When a surface Cu atom (bonded to 8 Cu, and to C of the adsorbate; 0.1 Å above the adsorbate-free surface's top heavy atom; one of 3 alike) beside the adsorbed product of the step CoCp(CO)2 → Co(C5H5)(CO)* + CO* on bare Cu(100) (coverage 0.99 per nm²) is calculated with r²SCAN ΔSCF on r²SCAN+rVV10 geometries (remark: its lab check passed, but had no case like this; the product may have lower forms), the core-level Cu 2p3/2 binding energy (from the Fermi level, calibrated to one measured line) is 932.87 eV, the core-level Cu 2p3/2 binding-energy shift (relative to the substrate's own line) is 0.07 eV, the initial-state part of the Cu 2p3/2 shift (relative to the substrate's own line) is 0.04 eV and the final-state (screening) part of the Cu 2p3/2 shift (relative to the substrate's own line) is 0.03 eV.

When a surface Cu atom (bonded to 2 H and O, and to Si of the adsorbate; 0.3 Å below the adsorbate-free surface's top heavy atom) beside reacted SiH3(NiPr2) (split into C6H16NSi (on Cu and O) and H (on Cu)) on clean Cu2O(111) surface (coverage 0.81 per nm²) is calculated with PBEsol ΔSCF on r²SCAN+rVV10 geometries (remark: its lab check passed, but had no case like this; another termination may be more stable; the surface is metastable, as it has a lower form; includes a rearrangement of the slab; its calibration, in a metal, may not carry over; other products may be lower; less sure for a transition metal in a compound), the core-level Cu 2p3/2 binding energy (from the vacuum level of the adsorbate-free surface, calibrated to one measured line) is 938.10 eV.